At the RPBE on rescaled r2SCAN geometries level, IrSi (Pnma) (remark: not checked against measurements) shows a bulk ballistic G/A along [100] (T = 300 K) of 0.197 ×10¹⁵ S/m².

According to scalar-relativistic MP2, an isolated pair of neutral Mg and Sr atoms (lowest electronic state found, classical scattering by the repulsive part of the potential, by centre-of-mass energy) (remark: not checked against measurements; less sure, as one determinant describes the pair poorly) has an elastic momentum-transfer cross section Q_m at 100 eV of 3.83 Å², an elastic momentum-transfer cross section Q_m at 300 eV of 2.03 Å², an elastic momentum-transfer cross section Q_m at 1000 eV of 0.983 Å² and an elastic momentum-transfer cross section Q_m at 3000 eV of 0.449 Å².

At the HISS level, H_i defect in amorphous Ga-Zn oxide, cation ratio Ga:Zn = 2:1 (168-atom sample no. 3) (remark: a learned potential made the glass; the activation energy is too high, to judge by measurements) shows an E_m (long-range, from the deepest site), q = +1 of 1.54 eV.

According to r2SCAN, V_O–H complex near the a-Al2O3/a-InGa3Zn2O8 interface (0.4 Å into the amorphous Al2O3 from interface 2) (remark: one site in one model; includes a wider rearrangement of the stack; not checked against measurements) has a H binding energy at fixed charge state q = +1 (free-atom reference, positive = bound) of 3.85 eV.

At the r2SCAN level, Mn at the Σ11 (113) symmetric tilt boundary about [1-10] in fcc Ir (substituting for Ir, 1.17 solute atoms per nm²) shows a closest Mn-Ir approach of 2.53 Å, a manganese solute charge by Bader partitioning of 1.00 e, a GB expansion along the plane normal, referenced to the clean GB of -0.01 Å and a manganese solute magnetic moment of 3.46 μB.

At the HSE06 ΔSCF on r2SCAN+rVV10 geometries level, a C atom (in C4H10Al; bonded to 2 H, C and Al; one of 2 alike) of reacted AlEt3 (split into C4H10AlCl (with Cl from the slab, with no bond to the surface) and C2H5 (on Si)) on Si(100)-(2×1), with one Cl on each dimer atom (coverage 0.85 per nm²) (remark: its lab check passed, but had no case like this; other products may be lower) shows a C 1s BE (vs. E_vac of the adsorbate-free surface, one-point calibration to experiment) of 288.43 eV.

At the HSE06 on r2SCAN+rVV10 geometries level, a free-standing (001) slab of nonpolar orthorhombic (Pbcn) Hf0.5Zr0.5O2 with 4 cation layers (indexed on a 5.0 × 5.7 × 5.2 Å cell, Hf and Zr in alternate planes, bare) (remark: not checked against measurements; the k-mesh can miss a band edge) shows an E_vac − E_CBM(bulk) averaged over both faces of 2.05 eV.

At the r2SCAN+rVV10 level, the band of the twist of CH2 bonded to C and Si (mixed with the rock of CH3 bonded to C; the lower in wavenumber of 2 such; one mode per cell) at the reacting site after the step O-H* + Si(nPr)(OMe)3 → O-Si(nPr)(OMe)2* + MeOH on α-cristobalite SiO2(101) with 4.9 single silanols per nm² (1.6 nm² cell) (remark: the product may have lower forms) shows a contribution of the assigned motion to the band of 35 %.

At the ωB97M-V//r2SCAN+rVV10 level, the reaction C4H10O3P* + H* → BuPO3H2 at a full inhibitor layer of butylphosphonic acid (bound by BuPO3H2 + OH* → PC4H10O3* + H2O; 3.3 per nm²) on amorphous HfO2 surface bearing 6.7 OH groups per nm² (1.19 nm² cell) (remark: r2SCAN+rVV10 missed its lab check on layers' densities and losses; one patch of a glass that a learned potential made; other bonds change too) shows a ΔE_r (products adsorbed on the surface) of 0.84 eV, a reaction energy ΔE, products fully separated of 4.18 eV and a by-product desorption energy of 3.34 eV.

According to PBEsol ΔSCF on r2SCAN+rVV10 geometries, a C atom (bonded to H, 2 C and Ru; one of 8 alike) of intact adsorbed Ru(EtCp)2 on bare α-Al2O3(0001) (coverage 0.73 per nm²) (remark: its lab check passed, but had no case like this) has a C 1s BE (vs. E_vac of the adsorbate-free surface, one-point calibration to experiment) of 290.24 eV.

According to rev-vdW-DF2, the reaction CH2CNHCH* → CH2CNHC* + H* on Rh(111) (remark: this method missed its lab check) has an activation energy from the adsorbed reactant of 0.77 eV.

According to HSE06 ΔSCF, a Si atom (bonded to 4 Si at 2.39 to 2.61 Å; 2.4 Å from the defect's centre; 2.3 Å into the Si from the interface) at a Si vacancy with added 2 H (charge 0; 4.3 Å into the Si from the interface) in a stack of Si3N4 on Si(001) (remark: atoms' shifts narrowly missed their lab check; one small model of the interface; the frozen core made Si's shifts 12% too large in test molecules) has a BE(Si 2p) − mean BE(Si 2p inside defect-free Si) of 0.16 eV.

At the transition-state theory on optB88-vdW//r2SCAN+rVV10 level, the reaction Ru(tmm)(CO)3 → C7H5O3Ru* + H* (by C-H scission; Ru(tmm)(CO)3 = tricarbonyl(trimethylenemethane)ruthenium) at a full inhibitor layer of ethanol (bound by EtOH → C2H5O* + ½ H2; 5.9 per nm²) on bare Mo(110) surface (1.54 nm² cell, gas at 10 Pa) (remark: not checked against measurements; an unconfirmed saddle; assumes that the H is carried off; the inhibitors move aside, over an unknown barrier; with estimated vibrations) shows a log10 of the net turnover frequency in s⁻¹ at 150 °C, neglecting competing reactions of -5.5, a log10 of the net turnover frequency in s⁻¹ at 250 °C, neglecting competing reactions of -5.1 and a log10 of the net turnover frequency in s⁻¹ at 350 °C, neglecting competing reactions of -4.7.

According to r2SCAN, an O atom (bonded to 2 In and 2 Zn; 2.65 Å from the defect) at interstitial H (charge -1; as H on metal; nearest metals Zn at 1.7 Å, Zn at 1.7 Å, Ga at 2.5 Å, Zn at 3.0 Å and Ga at 3.2 Å) in amorphous InGaZnO_x (In/Ga/Zn molar ratio 1/1/2) (remark: not checked against measurements; a learned potential made the glass; usually not the lowest form at this charge; without the cell's charged background, about 0.2 eV higher per unit of positive charge; with the core hole its sign may differ) has an initial-state O 1s core-level shift (CLS) from the mean O binding energy in the defect-free film of -0.18 eV and an initial-state contribution to the O 1s binding energy shift, referenced to the same atom with no defect present of -0.16 eV.

According to rev-vdW-DF2, the reaction C2H4* → 2 CH2* on Pt(111) (remark: this method missed its lab check) has an activation energy from the adsorbed reactant of 1.97 eV and a TS energy vs. gas-phase reactant of 0.48 eV.

At the r2SCAN level, an O vacancy near the interface of Al2O3 on Al0.25Ga0.75N(0001) (1.1 Å into the amorphous Al2O3 from interface 1, the Ga face, (0001), of Al0.25Ga0.75N against Al2O3, total charge +1, reaction: H in the O vacancy → the vacancy + H on a nearby anion) (remark: one path at one site in one model; not checked against measurements) shows a forward energy barrier of 2.38 eV.

According to ωB97X-D3(BJ), gaseous Rh(NH3)⁺ (triplet, cation of: amminerhodium) has a vibrational zero-point energy of 1.057 eV, a lowest harmonic vibrational wavenumber of 385 1/cm and a maximum harmonic wavenumber ν̃_max of 3574 1/cm.

According to scalar-relativistic r2SCAN, an isolated system of one neutral magnesium atom and one neutral xenon atom (lowest electronic state found, relative to the separate atoms) (remark: not checked against measurements) has a pair interaction energy at an interatomic distance of 0.2 Å of 11281.7 eV, a pair interaction energy at an interatomic distance of 0.25 Å of 6965.3 eV, a pair interaction energy at an interatomic distance of 0.3 Å of 4642.6 eV, a pair interaction energy at an interatomic distance of 0.35 Å of 3230.3 eV, a pair interaction energy at an interatomic distance of 0.4 Å of 2286.4 eV and a pair interaction energy at an interatomic distance of 0.45 Å of 1657.6 eV.

At the rev-vdW-DF2 level, Ru(CH3C(O)CC(CH3)O)(acac)(CO)2 adsorbed on Al-terminated RuAl(100) (acac: acetylacetonate) (remark: this method missed its lab check; a bond is so stretched that an adsorbate may be little more than its pieces) shows a formation energy relative to Ru(s), CH4(g), H2O(g) and H2(g) of 9.78 eV.

According to r2SCAN+rVV10, a free-standing (110) film of 10 cation layers cut from rock salt (Fm-3m) MgO (2×2 cell, with 2 × (O replaced by 2 F) on each face per 50 Å² cell) (remark: not checked against measurements) has a surface energy (mean of both faces, relative to the crystal and free HF and H2O at 0 K) of 0.23 J/m², an energy relative to the bulk rock salt (Fm-3m) phase and free HF and H2O at 0 K of 34.7 meV per cation, an oxygen-to-fluorine substitution energy of the bare film per O replaced by 2 F (reactant HF, byproduct H2O, negative if favorable) of -3.836 eV, a magnitude of the vacuum-level step across the film of 0.00 eV and an IE shift vs. bare film (from bulk E_v, avg. of both faces) of 1.86 eV.

According to transition-state theory on optB88-vdW//r2SCAN+rVV10, the reaction Ru(CO)3(tmm·H)* + H2 → Ru(CO)2(tmm·H)(H2)* + CO on amorphous TiO2 with 4.1 OH per nm², carrying the product of O-H* + Ru(tmm)(CO)3 → O-Ru(CO)3(tmm·H)* (1.46 nm² cell, gas at 10 Pa) (remark: not checked against measurements; a lower path may exist; one patch of a glass that a learned potential made; with estimated vibrations) has a common logarithm of the forward reaction rate coefficient (per second, from the adsorbed state) at 250 °C of -2.4.

According to optB88-vdW//rev-vdW-DF2, the reaction SiHBr3* → SiHBr2* + Br* on Si-terminated NbSi2(10-12) (remark: the same calculation in rev-vdW-DF2 missed its lab check; a lower path, on which other bonds change too, may exist; further bonds break past the saddle) has an activation energy from the adsorbed reactant of 0.32 eV and a TS energy vs. gas-phase reactant of -0.24 eV.

According to HSE06, an O_As center in zinc-blende gallium arsenide (charge 0, spin 1/2, about C3v symmetry, nucleus: As with 4 Ga at 2.45 to 2.51 Å, 4.57 Å from the atom with the most spin, mean of 6 alike) (remark: this charge is never the stable one; the isotropic part lacks core polarization; in a test radical the isotropic part was over 25% off the all-electron value) has a Fermi contact hyperfine constant of ⁷⁵As of 3.59 MHz and a ⁷⁵As anisotropic hyperfine constant b (A∥ = a + 2b) of 2.04 MHz.

According to ωB97M-V//r2SCAN+rVV10, SiHMe3 adsorbed on bare amorphous InGaZnO4 (coverage 0.86 per nm², intact) (remark: not checked against measurements; one small patch, and a learned potential made the glass; at best metastable, as a reacted form is lower in r2SCAN+rVV10) has a binding energy to the surface (negative if bound) of -1.06 eV.

At the PW6B95-D3(BJ)//ωB97X-D3(BJ) level, the product complex of the gas-phase reaction Si(CH3)3(N(CH3)2) + Si(OCH3)(OSiH3)3 → Si(CH3)3(OCH3) + Si(OSiH3)3(N(CH3)2) (singlet; second reactant: a molecular model of a methoxy group; surface modeled: silica) (remark: not checked against measurements) shows a H_rel (298 K, separated reactants as zero) of -38.5 kJ mol⁻¹.

According to PBE0-D3(BJ), the gas-phase reaction Ti(NiPr2)4 → Ti(NHiPr)(NiPr2)3 + propene has a magnitude of the imaginary vibrational frequency at the first-order saddle point of 877 1/cm, a R_TS(C-H) for bond breaking of 1.685 Å, a R_TS(N-C) for bond breaking of 1.566 Å and a r‡(N···H), forming of 1.139 Å.

According to r2SCAN+rVV10, single Pt atom on free-standing monolayer 1H-WSe2 with a V_WSe3 vacancy complex (one W and three neighbouring Se, cut from the upper face) (remark: not checked against measurements; the atom falls into the opening, which then holds it; a hop in from further out wasn't calculated; leaving the opening costs more) has a top-to-bottom penetration barrier (E_b) from the as-landed adsorbed state of 0.00 eV and an out-of-plane diffusion barrier across the sheet from the bottom side, from the landing site of 0.00 eV.

According to RPBE on rescaled r2SCAN geometries, a free-standing 0.77 nm thick (100) film of nickel monosilicide (#62) (12 atomic layers, both faces Si-terminated and cut 0.87 Å above the next Ni layer, with 5.4 N atoms/nm² adsorbed in an ordered layer on the top face) (remark: not checked against measurements; partly reconstructed from the ideal cut) has an adsorption energy per N atom relative to ½ N2 (negative = bound, no ZPE) of 0.16 eV.

According to harmonic transition-state theory on RPBE//rev-vdW-DF2, the reaction Ru(C2H5)Cp(CO)2* → Ru(C2H5)Cp(CO)* + CO* on Ru(0001) precovered with 1.9 (Cp) per nm² (1.59 nm² cell) (remark: may be too fast, as any rise to the separated fragments isn't counted) has a log10 γ (reaction probability per gas-phase collision with the surface, no blocking by the layer, 300 °C) of -8.3.

According to ωB97X-D3(BJ), the pre-reaction complex of the gas-phase reaction Si(OCH3)3(CH2CH2CH3) + SiH3OH → Si(OCH3)2(OSiH3)(CH2CH2CH3) + CH3OH (singlet; second reactant: a molecular model of a lone silanol, in its smallest model; surface modeled: silica) has a S − S(separated reactants) at 298 K and 1 bar of -164.4 J/(mol K) and a net charge of the first reactant fragment from Hirshfeld population analysis of 0.13 e.

According to r2SCAN-D4//ωB97X-D3(BJ), the gas-phase dissociative ionization e⁻ + MeSO3H → CH2SO2OH⁺ (as loosely held pieces) + H + 2 e⁻ (parent molecule: methanesulfonic acid) (remark: not checked against measurements; DFT may falsely share the charge between the ion's pieces) has a thermochemical threshold E_th(0 K) of 11.37 eV.

At the r2SCAN level, a Ga atom (bonded to 4 O; 3.50 Å from the defect) at an O vacancy holding one H (charge +1; as H on metal; the missing O was bonded to 3 In and 1 Ga; nearest metals Ga at 2.0 Å, In at 2.3 Å, In at 2.4 Å, In at 2.5 Å and In at 2.9 Å) in amorphous InGaZnO_x (In/Ga/Zn molar ratio 3/1/1) (remark: not checked against measurements; a learned potential made the glass; without the cell's charged background, about 0.2 eV higher per unit of positive charge; with the core hole its sign may differ) shows an initial-state Ga 1s core-level shift (CLS) from the mean Ga binding energy in the defect-free film of 0.66 eV and an initial-state contribution to the Ga 1s binding energy shift, referenced to the same atom with no defect present of 0.14 eV.